Calculated properties

At the r2SCAN level, TlCuMnS2 [No. 9] shows an energy of formation of -0.63 eV/atom.
At the r2SCAN level, Pd5GeP [No. 123] shows an energy of formation of -0.46 eV/atom.
According to r2SCAN, Ba3OsN3 [No. 176] has a density of 6.58 g/cm³ and a cohesive energy of 4.79 eV/atom.
According to r2SCAN, cubic CsFeO2 has a computed least direct gap of 3.06 eV.